Simulation summary

Ag5Ga2Sn2 in P-1; r2SCAN; unscreened free-electron (Drude) plasma energy 5.68 eV; lowest bare plasma energy over all polarisations 4.46 eV; lowest plasmon energy 10.61 eV; plasmonic quality factor −ε_1/ε_2 at 633 nm 0.62; solar energy absorption of an opaque layer 26 %; luminous transmittance of a 10 nm thick film 17 %
Sr2CoO3Cl in P21/m; HSE06; calculated smallest direct band-gap energy E_g,dir 2.92 eV
K3NiPd3O8 in C2/m; r2SCAN+U shifted to the HSE06 gap; calculated absorption onset relative to the band gap 0.06 eV; direct-transition absorption onset at α = 10 × 10⁴ cm⁻¹ 3.47 eV; direct-transition absorption coefficient α(589 nm) 0.00 per μm; limiting efficiency of a 0.5-micrometre-thick solar cell based on the direct absorption spectrum 15.6 %
Rh3Fr2Se4 in Fmmm; HSE06; calculated electronic band gap 1.55 eV